Computed values

Within DFT-PBEsol, ScIrPdB2 (I-4m2) (on the lattice of ScIrCoB2) is found to have a bulk elastic modulus of 337 GPa.